DFT results

Formula	Symmetry	Case	Method	Mean nearest-neighbor separation [Å]	⟨d_NN⟩ (Pb site, 6-fold coordination) [Å]
SrBi2PbO6	No. 146	at the lattice parameters of SrBi2TiO6	DFT-r2SCAN	2.211	2.175